Computed values

crystal  space group  theory  result
CoPd₉Cu₂  P4/mmm  r²SCAN  mean Bader effective charge QB of Co 0.63 e; mean Bader effective charge QB of Pd -0.14 e; mean Bader effective charge QB of Cu 0.31 e
FeAuZn  P4/nmm  r²SCAN  mean Bader effective charge QB of Fe 0.10 e; mean Bader effective charge QB of Au -0.40 e; mean Bader effective charge QB of Zn 0.30 e
Ca₂Pd₅Au₅  Pmmm  r²SCAN  mean Bader effective charge QB of Ca 1.52 e; mean Bader effective charge QB of Pd -0.20 e; mean Bader effective charge QB of Au -0.41 e
Fe₃Cr₂P₆TeO₂₄  R3  r2SCAN+U  mean Bader effective charge QB of Fe 1.89 e; mean Bader effective charge QB of Cr 1.99 e; mean Bader effective charge QB of P 3.89 e; mean Bader effective charge QB of Te 2.52 e; mean Bader effective charge QB of O -1.48 e